Task: estimate the r²SCAN+D3(BJ) result for a neutral Se vacancy defect (next to 1 Hf and 2 Zr) in Hf2ZrSe6 (space group C2/m) (supercell of 27 atoms).
Answer: avg. 1NN radial relaxation around the defect (+ outward, − inward) 0.337 Å and largest host-atom relaxation distance 0.356 Å

Q: What does DFT-PBEsol give for a (001) film of VB (about 9 Å thick, with W for the outermost V)?
A: The N(E) within ~0.2 eV of EF is 0.554 states/eV per atom.

Q: What does PET-OMat-S (machine-learned potential) give for W substituting for Mo (site 1 of 2) in MoN (space group P63/mmc) (under -0.8% of biaxial strain in the (0001) plane, 1 in 16)?
A: The substitution energy is 0.17 eV.

Task: estimate the MACE-MPA-0+D3(BJ) (machine-learned potential) result for Cd on the Zn site in BeZnO2 (space group P3m1) (1/9 substitution).
Answer: substitution energy 1.77 eV

Task: estimate the DFT-PBEsol result for TaNbSe5 (space group P2/m).
Answer: E_form -0.36 eV atom⁻¹

Q: What does PBE+D3(BJ) give for a (101)-oriented Bi2O2Se surface (space group I4/mmm) (11.1 Å thin film) (remark: doubtful: it includes the strain energy of another functional's geometry)?
A: The surface energy per unit area is 0.73 J/m^2.

Q: What does DFT-PBEsol give for a neutral As vacancy defect in K2GeAs2 (space group Ibam) (30-atom cell, chemical potentials of the pure elements)?
A: The formation energy E_f is 1.42 eV.

Q: What does SevenNet-l3i5 (machine-learned potential) give for a (11-20)-oriented In3AsSb2 surface (space group P3m1) (4.5 Å thin film)?
A: The surface energy per unit area is 0.28 J/m^2.